Calculated properties

According to BEEF-vdW, ScTiAg in #129 has an electronic DOS in a window of about ±0.2 eV centered on the Fermi energy of 1.065 states/eV per atom.